Simulation summary

Crystal & Symmetry & System & Method & Formation energy [eV/atom] \\
\hline
rhombohedral ordered In0.5Al0.375Ga0.125As0.5Sb0.5 & R3m, No. 160 & - & PBE & -0.22 \\
AgGaSSe & Cc & - & PBEsol & -0.46 \\
WMoTe4 & Pmmn & sheet, 1 layer & rev-vdW-DF2 & -0.07 \\
orthorhombic Co3Fe2NiP4 & Pmm2, No. 25 & - & PBE & -0.49 \\